With HSE06@PBE, we obtain for the (0 1 0) face of Ta₂O₅ [No. 65] (slab thickness = 6.5 Å) an ionisation energy of 6.82 eV.
With revPBE, we obtain for the (112̄0) face of ordered Ga₀.₅Al₀.₅N [No. 156] (slab thickness = 6.3 Å) (remark: doubtful: it includes the strain energy of another functional's geometry) a surface energy γ of 1.94 J m⁻².
With PBE, we obtain for SnGe4C [P3m1] a density of states N(E) averaged over approximately E_F ± 0.4 eV of 0.201 states/eV per atom.
Calculations on Cd(Al) in AlB₂N₃ [No. 119] (site fraction 1/5) with SCAN yield a net magnetic moment of the simulation cell (spin only) of 1 Bohr magnetons and a largest on-site spin moment of 0.124 Bohr magnetons.
Measurements on bulk C (diamond, Fd-3m) find a band gap of 5.4 eV (300 K). With HSEsol, we obtain for the (0001) face of 4H diamond (C) (H-terminated 12.4 Å slab) a theoretical energy band gap of 3.21 eV.
With PBEsol, we obtain for Mn(Mo) in MoWTaN₃ [No. 146] (site fraction 1/4) a unit cell dimension a of 4.985 Å, a unit cell dimension c of 8.493 Å, a doped-site bond distance d_avg, averaged over the 6 nearest neighbours of 2.222 Å and a per-atom volume change ΔV/V_0 of -0.681 %.
With PBE+D3(BJ), we obtain for W₂V₂S₇Se [No. 6] a density ρ of 6.216 g/cm3, a mean nearest-neighbour distance of 2.369 Å, a unit cell dimension a of 5.488 Å, a unit-cell edge length b of 3.163 Å, a unit cell dimension c of 11.90 Å and an angle between the a and c axes of the conventional cell of 90.28 °.
Calculations on Nᵢ× in Ge₃N₄ [No. 220] (simulation box of 28 atoms) with PBEsol yield a net magnetic moment of the simulation cell (spin only) of 1 Bohr magnetons and a largest on-site spin moment of 0.464 Bohr magnetons.